Within DFT (r2SCAN), a Ga atom (bonded to 4 O; 3.38 Å from the defect) at an O vacancy holding two H (charge +2; as one H on metal and a hydroxyl; the missing O was bonded to 2 In and 1 Zn; nearest metals In at 2.0 Å, In at 2.3 Å, Zn at 2.7 Å, Ga at 3.4 Å and Ga at 3.6 Å) in amorphous InGaZnO4 (remark: not checked against measurements; a learned potential made the glass; the structure isn't a minimum in HSE06; without the cell's charged background, about 0.2 eV higher per unit of positive charge; with the core hole its sign may differ) is found to have an initial-state Ga 1s binding-energy shift (relative to its element's mean in the defect-free film) of -0.11 eV and an initial-state Ga 1s binding-energy shift (relative to the same atom without the defect) of 0.15 eV.